First-principles data

C₁₅H₁₀O₂ [P1̄] / HSE06+D3(BJ) / calculated smallest direct gap 2.532 eV
BiCsSSe [R3m] / DD-r2SCANH / calculated smallest direct gap 2.494 eV
Rb₂SiSb₂ [Ibam], -0.5% biaxial strain parallel to (010) / HSE06 hybrid DFT / calculated smallest direct gap 1.432 eV / energy relative to the unstrained cell 0.282 meV/atom / mean in-plane stress, positive in tension -0.230 GPa
C₄H₁₂F₄O₂Se₂Sn₂ [P1̄], at 4 gigapascals / B1WC / calculated smallest direct gap 4.766 eV
RuPbO₃ [P2₁/m], at 8 gigapascals / HSE06+D3 / calculated smallest direct gap 1.002 eV / hole mass (harmonic mean over directions) 0.528 m_e
Pt₂Sn₂S₃Se₅ [Pm] / HSE06 hybrid DFT / calculated smallest direct gap 1.033 eV / median energy of the optical transitions 3.806 eV
GaAl₆ScN₈ [P3m1] / HSE06 hybrid DFT / calculated smallest direct gap 4.319 eV / hole mass (harmonic mean over directions) 0.791 m_e / median energy of the optical transitions 9.732 eV
AlGa₅P₄Sb₂ [Pmm2] / DFT-LDA / calculated smallest direct gap 0.309 eV
Hg₅CdS₂Se₄ [P1] / HSE06 hybrid DFT / calculated smallest direct gap 0.266 eV
delafossite CuInO2 [R-3m], +1.12% shear strain between [0001] and [11-20] / DFT (PBEsol) / calculated smallest direct gap 0.698 eV
lithium orthothiostannate [I4̄2m] / TASK / calculated smallest direct gap 4.193 eV; vs lab value: Li4SnS4 (orthorhombic, Pnma): band gap 3.54 eV
GeSe₃ [P2₁/m], +1.6% biaxial strain parallel to (001) / vdW-DF-C09 (remark: doubtful: the gap is so narrow that the bands may be crossed or inverted) / calculated smallest direct gap 0.265 eV
C₁₀H₈Br₂Cl₂P₂Pt [P1̄] / rev-vdW-DF2 / calculated smallest direct gap 1.936 eV
C20H14N2S6 [P21/c], at 3 GPa / HSE06+D3(BJ) / calculated smallest direct gap 1.315 eV
In₂Pt₄Ti₃ZrSb₂ [C2] / DFT (PBEsol) / calculated smallest direct gap 0.798 eV
Ge₂TiSe₂Te₂ [C2/m], in the unit cell of Ge₂SnSe₂Te₂ / r2SCAN+rVV10 (remark: doubtful: a control may not isolate what it is meant to, or may not be quite as described) / calculated smallest direct gap 0.391 eV
WTl₆O₁₂ [R3̄], applied [112̄0]–[0001] shear of +6.75% / revPBE0 / calculated smallest direct gap 2.108 eV / median energy of the optical transitions 6.730 eV
C₁₄H₈N₂ [P2₁], at 1.5 gigapascals / PBEsol+D3(BJ) (remark: doubtful: this method may have relaxed the cell to another structure than the given one) / calculated smallest direct gap 2.535 eV
ScSbSe3 [P21/m], -0.8% biaxial strain in the (001) plane / rVV10 / calculated smallest direct gap 0.894 eV
AsSe [P21/c] / ωB97X / calculated smallest direct gap 6.639 eV
Pb₃CdSe₂Te₂ [R3m] / HSE06 hybrid DFT / calculated smallest direct gap 1.130 eV
AuS₂Cl [C222₁], in the unit cell of AuS₂Br / SCAN+rVV10 / calculated smallest direct gap 1.312 eV
CdBa₂F₆ [I4/mmm], in the unit cell of Ba₂MgF₆ / HSE06 hybrid DFT / calculated smallest direct gap 7.677 eV
As₄GeS₈ [F4̄3m], at 3 gigapascals / r2SCAN meta-GGA / calculated smallest direct gap 1.654 eV